{"compound": "monoclinic SbSI", "space_group": "C2/m", "system": "gap: own, wavelength: 589, thickness: 500", "method": "r2SCAN+D4", "birefringence at 589 nm": 1.773}
{"compound": "NaTi2(AsO4)3", "space_group": "R-3c", "method": "an independent-particle absorption spectrum (r2SCAN, shifted to HSE06's gap)", "birefringence at 589 nm": 0.001, "refractive index at 589 nm": 1.88, "calculated height of the onset of absorption above the band gap [eV]": 0.38}
{"compound": "rhombohedral SnTi2BaO6", "space_group": "R3m", "method": "an independent-particle absorption spectrum (r2SCAN, shifted to HSE06's gap)", "birefringence at 589 nm": 0.210, "refractive index at 589 nm": 2.51, "calculated height of the onset of absorption above the band gap [eV]": 0.21}
{"compound": "monoclinic Hg4Sb4O5Br6", "space_group": "P2_1/c", "method": "an independent-particle absorption spectrum (r2SCAN, shifted to HSE06's gap)", "birefringence at 589 nm": 0.418, "refractive index at 589 nm": 2.23, "calculated height of the onset of absorption above the band gap [eV]": 0.01}